DFT results

Li3Al2 (R-3m), r2SCAN structure
functional: HSE06
Sharvin conductance per unit area through the (0001) plane: 0.405 ×10¹⁵ S/m²
Sharvin conductance per unit area through the (101̄0) plane: 0.447 ×10¹⁵ S/m²
Sharvin conductance per unit area through the (112̄0) plane: 0.439 ×10¹⁵ S/m²
Sharvin conductance per unit area through the (101̄1) plane: 0.434 ×10¹⁵ S/m²

Ca₅Si₃ (#140), r2SCAN-optimized geometry
functional: r2SCAN
remark: the structure isn't fully relaxed
Sharvin conductance per unit area through the (001) plane: 0.0484 ×10¹⁵ S/m²
Sharvin conductance per unit area through the (100) plane: 0.0497 ×10¹⁵ S/m²
Sharvin conductance per unit area through the (110) plane: 0.0506 ×10¹⁵ S/m²
Sharvin conductance per unit area through the (101) plane: 0.0504 ×10¹⁵ S/m²
Sharvin conductance per unit area through the (111) plane: 0.0508 ×10¹⁵ S/m²

Au₃Hf (#59), after r2SCAN structural relaxation, unit cell with a < c < b
functional: LAK
Sharvin conductance per unit area through the (111) plane: 0.516 ×10¹⁵ S/m²

AlV₂C MAX phase
functional: PBEsol
remark: not checked against measurements
Sharvin conductance per unit area through the (0001) plane: 0.344 ×10¹⁵ S/m²
Sharvin conductance per unit area through the (101̄0) plane: 0.726 ×10¹⁵ S/m²
Sharvin conductance per unit area through the (112̄0) plane: 0.722 ×10¹⁵ S/m²
Sharvin conductance per unit area through the (101̄1) plane: 0.717 ×10¹⁵ S/m²
orientation-averaged ballistic conductance per unit area: 0.622 ×10¹⁵ S/m²

Ru2Si (Pnma), r2SCAN structure, axes b < a < c
functional: HSE06
Sharvin conductance per unit area through the (111) plane: 0.631 ×10¹⁵ S/m²

CdBaGe (#194), r2SCAN-optimized geometry
functional: LAK
remark: its Fermi surface is small, so slight doping could change this greatly
Sharvin conductance per unit area through the (0001) plane: 0.0177 ×10¹⁵ S/m²
Sharvin conductance per unit area through the (101̄0) plane: 0.0322 ×10¹⁵ S/m²
Sharvin conductance per unit area through the (112̄0) plane: 0.0323 ×10¹⁵ S/m²
Sharvin conductance per unit area through the (101̄1) plane: 0.0306 ×10¹⁵ S/m²

bcc Li
functional: r2SCAN+SOC
remark: not checked against measurements
Sharvin conductance per unit area through the (001) plane: 0.775 ×10¹⁵ S/m²
Sharvin conductance per unit area through the (110) plane: 0.770 ×10¹⁵ S/m²
Sharvin conductance per unit area through the (111) plane: 0.793 ×10¹⁵ S/m²
orientation-averaged ballistic conductance per unit area: 0.777 ×10¹⁵ S/m²

Pd₂B (#58)
functional: LAK
remark: not checked against measurements
Sharvin conductance per unit area through the (111) plane: 0.548 ×10¹⁵ S/m²
orientation-averaged ballistic conductance per unit area: 0.620 ×10¹⁵ S/m²

SnHf₂C MAX phase (#194), r2SCAN-optimized geometry
functional: PBEsol
Sharvin conductance per unit area through the (0001) plane: 0.382 ×10¹⁵ S/m²
Sharvin conductance per unit area through the (101̄0) plane: 0.571 ×10¹⁵ S/m²
Sharvin conductance per unit area through the (112̄0) plane: 0.576 ×10¹⁵ S/m²
Sharvin conductance per unit area through the (101̄1) plane: 0.573 ×10¹⁵ S/m²

LuB₁₂ (#225), r2SCAN-optimized geometry
functional: r2SCAN
Sharvin conductance per unit area through the (001) plane: 0.363 ×10¹⁵ S/m²
Sharvin conductance per unit area through the (110) plane: 0.414 ×10¹⁵ S/m²
Sharvin conductance per unit area through the (111) plane: 0.424 ×10¹⁵ S/m²

PbInRh₃S₂ (#166), r2SCAN-optimized geometry
functional: r2SCAN+SOC
Sharvin conductance per unit area through the (0001) plane: 0.0839 ×10¹⁵ S/m²
Sharvin conductance per unit area through the (101̄0) plane: 0.167 ×10¹⁵ S/m²
Sharvin conductance per unit area through the (112̄0) plane: 0.166 ×10¹⁵ S/m²
Sharvin conductance per unit area through the (101̄1) plane: 0.162 ×10¹⁵ S/m²

MgRh6P4 (P-6m2), r2SCAN structure
functional: HSE06
Sharvin conductance per unit area through the (0001) plane: 0.274 ×10¹⁵ S/m²
Sharvin conductance per unit area through the (101̄0) plane: 0.270 ×10¹⁵ S/m²
Sharvin conductance per unit area through the (112̄0) plane: 0.274 ×10¹⁵ S/m²
Sharvin conductance per unit area through the (101̄1) plane: 0.284 ×10¹⁵ S/m²

OsHfSi (#46), crystal structure from r2SCAN, cell edges c, a, b in order of increasing length
functional: LAK
Sharvin conductance per unit area through the (001) plane: 0.152 ×10¹⁵ S/m²
Sharvin conductance per unit area through the (100) plane: 0.316 ×10¹⁵ S/m²
Sharvin conductance per unit area through the (010) plane: 0.113 ×10¹⁵ S/m²
Sharvin conductance per unit area through the (110) plane: 0.288 ×10¹⁵ S/m²
Sharvin conductance per unit area through the (101) plane: 0.250 ×10¹⁵ S/m²
Sharvin conductance per unit area through the (011) plane: 0.152 ×10¹⁵ S/m²

PbPt (#194)
functional: TASK
remark: not checked against measurements
Sharvin conductance per unit area through the (0001) plane: 0.619 ×10¹⁵ S/m²
Sharvin conductance per unit area through the (101̄0) plane: 0.801 ×10¹⁵ S/m²
Sharvin conductance per unit area through the (112̄0) plane: 0.798 ×10¹⁵ S/m²
Sharvin conductance per unit area through the (101̄1) plane: 0.740 ×10¹⁵ S/m²
orientation-averaged ballistic conductance per unit area: 0.735 ×10¹⁵ S/m²

AuScSi (#187), r2SCAN-optimized geometry
functional: HSE06
Sharvin conductance per unit area through the (0001) plane: 0.0528 ×10¹⁵ S/m²
Sharvin conductance per unit area through the (101̄0) plane: 0.0582 ×10¹⁵ S/m²
Sharvin conductance per unit area through the (112̄0) plane: 0.0583 ×10¹⁵ S/m²
Sharvin conductance per unit area through the (101̄1) plane: 0.0601 ×10¹⁵ S/m²

A15 Mo₃Ge (#223), r2SCAN-optimized geometry
functional: PBEsol
Sharvin conductance per unit area through the (001) plane: 0.808 ×10¹⁵ S/m²
Sharvin conductance per unit area through the (110) plane: 0.775 ×10¹⁵ S/m²
Sharvin conductance per unit area through the (111) plane: 0.776 ×10¹⁵ S/m²

PdCa₃ (#62), crystal structure from r2SCAN, cell edges c, a, b in order of increasing length
functional: r2SCAN+SOC
Sharvin conductance per unit area through the (111) plane: 0.271 ×10¹⁵ S/m²

CuHfSiAs (#129), r2SCAN-optimized geometry
functional: HSE06
Sharvin conductance per unit area through the (001) plane: 0.121 ×10¹⁵ S/m²
Sharvin conductance per unit area through the (100) plane: 0.303 ×10¹⁵ S/m²
Sharvin conductance per unit area through the (110) plane: 0.266 ×10¹⁵ S/m²
Sharvin conductance per unit area through the (101) plane: 0.288 ×10¹⁵ S/m²
Sharvin conductance per unit area through the (111) plane: 0.259 ×10¹⁵ S/m²

Pt₃NaO₄ (#223), r2SCAN-optimized geometry
functional: PBEsol
Sharvin conductance per unit area through the (001) plane: 0.271 ×10¹⁵ S/m²
Sharvin conductance per unit area through the (110) plane: 0.338 ×10¹⁵ S/m²
Sharvin conductance per unit area through the (111) plane: 0.386 ×10¹⁵ S/m²

Cu₆Sr₂P₅ (#139), r2SCAN-optimized geometry
functional: PBEsol
Sharvin conductance per unit area through the (001) plane: 0.219 ×10¹⁵ S/m²
Sharvin conductance per unit area through the (100) plane: 0.287 ×10¹⁵ S/m²
Sharvin conductance per unit area through the (110) plane: 0.282 ×10¹⁵ S/m²
Sharvin conductance per unit area through the (101) plane: 0.289 ×10¹⁵ S/m²
Sharvin conductance per unit area through the (111) plane: 0.283 ×10¹⁵ S/m²

CrB-type AlHf
functional: r2SCAN
remark: not checked against measurements
Sharvin conductance per unit area through the (001) plane: 0.432 ×10¹⁵ S/m²
Sharvin conductance per unit area through the (100) plane: 0.831 ×10¹⁵ S/m²
Sharvin conductance per unit area through the (010) plane: 0.410 ×10¹⁵ S/m²
Sharvin conductance per unit area through the (110) plane: 0.813 ×10¹⁵ S/m²
Sharvin conductance per unit area through the (101) plane: 0.743 ×10¹⁵ S/m²
Sharvin conductance per unit area through the (011) plane: 0.428 ×10¹⁵ S/m²

La₃B₂N₄ (#71), crystal structure from r²SCAN, cell edges a, b, c in order of increasing length
functional: PBEsol
Sharvin conductance per unit area through the (001) plane: 0.137 ×10¹⁵ S/m²
Sharvin conductance per unit area through the (100) plane: 0.207 ×10¹⁵ S/m²
Sharvin conductance per unit area through the (010) plane: 0.206 ×10¹⁵ S/m²
Sharvin conductance per unit area through the (110) plane: 0.200 ×10¹⁵ S/m²
Sharvin conductance per unit area through the (101) plane: 0.200 ×10¹⁵ S/m²
Sharvin conductance per unit area through the (011) plane: 0.191 ×10¹⁵ S/m²

Ga₁₂PdLu₄ (#229), r2SCAN-optimized geometry
functional: r2SCAN
Sharvin conductance per unit area through the (001) plane: 0.258 ×10¹⁵ S/m²
Sharvin conductance per unit area through the (110) plane: 0.258 ×10¹⁵ S/m²
Sharvin conductance per unit area through the (111) plane: 0.264 ×10¹⁵ S/m²

TaRuTe4 (Pmn21), r2SCAN structure, axes a < b < c
functional: LAK
remark: without dispersion, so weakly bound layers or chains may lie too far apart
Sharvin conductance per unit area through the (001) plane: 0.0591 ×10¹⁵ S/m²
Sharvin conductance per unit area through the (100) plane: 0.261 ×10¹⁵ S/m²
Sharvin conductance per unit area through the (010) plane: 0.0842 ×10¹⁵ S/m²
Sharvin conductance per unit area through the (110) plane: 0.251 ×10¹⁵ S/m²
Sharvin conductance per unit area through the (101) plane: 0.252 ×10¹⁵ S/m²
Sharvin conductance per unit area through the (011) plane: 0.0788 ×10¹⁵ S/m²

K (Cmcm), r2SCAN structure, axes a < b < c
functional: HSE06
remark: in the main functional it relaxed into a higher symmetry
Sharvin conductance per unit area through the (001) plane: 0.326 ×10¹⁵ S/m²
Sharvin conductance per unit area through the (100) plane: 0.326 ×10¹⁵ S/m²
Sharvin conductance per unit area through the (010) plane: 0.326 ×10¹⁵ S/m²
Sharvin conductance per unit area through the (110) plane: 0.326 ×10¹⁵ S/m²
Sharvin conductance per unit area through the (101) plane: 0.326 ×10¹⁵ S/m²
Sharvin conductance per unit area through the (011) plane: 0.326 ×10¹⁵ S/m²

PtSbS (#198), r2SCAN-optimized geometry
functional: LAK
Sharvin conductance per unit area through the (001) plane: 0.237 ×10¹⁵ S/m²
Sharvin conductance per unit area through the (110) plane: 0.232 ×10¹⁵ S/m²
Sharvin conductance per unit area through the (111) plane: 0.232 ×10¹⁵ S/m²

Ba2Cu3P4 (Ibam), r2SCAN structure, axes c < a < b
functional: HSE06
Sharvin conductance per unit area through the (001) plane: 0.245 ×10¹⁵ S/m²
Sharvin conductance per unit area through the (100) plane: 0.275 ×10¹⁵ S/m²
Sharvin conductance per unit area through the (010) plane: 0.209 ×10¹⁵ S/m²
Sharvin conductance per unit area through the (110) plane: 0.262 ×10¹⁵ S/m²
Sharvin conductance per unit area through the (101) plane: 0.271 ×10¹⁵ S/m²
Sharvin conductance per unit area through the (011) plane: 0.232 ×10¹⁵ S/m²

TiSb₂ (#140), r2SCAN-optimized geometry
functional: LAK
Sharvin conductance per unit area through the (001) plane: 0.112 ×10¹⁵ S/m²
Sharvin conductance per unit area through the (100) plane: 0.0981 ×10¹⁵ S/m²
Sharvin conductance per unit area through the (110) plane: 0.0978 ×10¹⁵ S/m²
Sharvin conductance per unit area through the (101) plane: 0.109 ×10¹⁵ S/m²
Sharvin conductance per unit area through the (111) plane: 0.109 ×10¹⁵ S/m²

AlAu₂Zr₃ (#227), r2SCAN-optimized geometry
functional: PBEsol
Sharvin conductance per unit area through the (001) plane: 0.260 ×10¹⁵ S/m²
Sharvin conductance per unit area through the (110) plane: 0.255 ×10¹⁵ S/m²
Sharvin conductance per unit area through the (111) plane: 0.259 ×10¹⁵ S/m²

MnP-type NiSi (#62)
functional: HSE06
remark: not checked against measurements
Sharvin conductance per unit area through the (001) plane: 0.510 ×10¹⁵ S/m²
Sharvin conductance per unit area through the (100) plane: 0.630 ×10¹⁵ S/m²
Sharvin conductance per unit area through the (010) plane: 0.574 ×10¹⁵ S/m²
Sharvin conductance per unit area through the (110) plane: 0.610 ×10¹⁵ S/m²
Sharvin conductance per unit area through the (101) plane: 0.622 ×10¹⁵ S/m²
Sharvin conductance per unit area through the (011) plane: 0.571 ×10¹⁵ S/m²

Al₃Cu₂ (#164), r2SCAN-optimized geometry
functional: PBEsol
Sharvin conductance per unit area through the (0001) plane: 0.574 ×10¹⁵ S/m²
Sharvin conductance per unit area through the (101̄0) plane: 0.592 ×10¹⁵ S/m²
Sharvin conductance per unit area through the (112̄0) plane: 0.589 ×10¹⁵ S/m²
Sharvin conductance per unit area through the (101̄1) plane: 0.588 ×10¹⁵ S/m²

NaCl-type BiLu, r2SCAN-optimized geometry
functional: PBEsol
remark: without dispersion, so weakly bound layers or chains may lie too far apart
Sharvin conductance per unit area through the (001) plane: 0.137 ×10¹⁵ S/m²
Sharvin conductance per unit area through the (110) plane: 0.143 ×10¹⁵ S/m²
Sharvin conductance per unit area through the (111) plane: 0.147 ×10¹⁵ S/m²